Simulation summary

crystal; space group; method; nearest neighbours (Rh–B) [Å]; nearest neighbours (Rh–In) [Å]; nearest neighbours (Ca–B) [Å]
B2Ca2InRh5; P4/mbm; r²SCAN; 2.17; 2.79; 2.80